First-principles data

## KRuO3 [R-3]
optB86b-vdW results
remark: doubtful: it includes the strain energy of another functional's geometry
E_f: -1.4 eV per atom

## trigonal Nb2MoSe4Te2 [P3m1]
rev-vdW-DF2 results
E_f: -0.7 eV per atom

## RhAu5 [C2/m]
BLYP results
remark: doubtful: it includes the strain energy of another functional's geometry
E_f: 0.2 eV per atom

## tetragonal TiZrBi [P4/nmm]
PBEsol results
E_f: -0.2 eV per atom

## tetragonal CoNiAl2 [P4/mmm]
SCAN results
remark: doubtful: it includes the strain energy of another functional's geometry
E_f: -0.7 eV per atom

## tetragonal NaMg4PAs2 [P4/mmm]
HSE06 results
E_f: -0.7 eV per atom

## Zr3Sn3Ta2N2 [Fmmm]
r²SCAN+SOC results
remark: doubtful: it includes the strain energy of another functional's geometry
E_f: -0.2 eV per atom

## monoclinic Mg3LuAl2N3O3 [C2/m]
r²SCAN+D3(BJ) results
E_f: -2.2 eV per atom

## monoclinic Ga6AlN2P5 [Cm]
LDA results
remark: doubtful: it includes the strain energy of another functional's geometry
E_f: -0.5 eV per atom

## tetragonal Ti4CoRh [P4/mmm]
r2SCAN results
E_f: -0.4 eV per atom

## tetragonal CuMg2GaTe4 [I-42m]
r2SCAN results
E_f: -0.7 eV per atom

## tetragonal Pb2NiO3F [P4/nmm]
HSE06 results
E_f: -1.2 eV per atom